Simulation summary

- YSc2AlN4 in Cmme: PET-OMAD-S (machine-learned potential) transverse speed of sound in a polycrystal 5.490 km/s, elastic Debye temperature 801.5 K